DFT results

formula, symmetry, system, functional, "interatomic distance d_F–Si from the defect F, averaged over 2 adjacent Si atoms [angstrom]"
4H-SiC, P63mc, "Sc-F pair (Sc(Si)–F(i)), 4H polytype, charge state -2, point group Cs", RPBE at r²SCAN's lattice, 1.916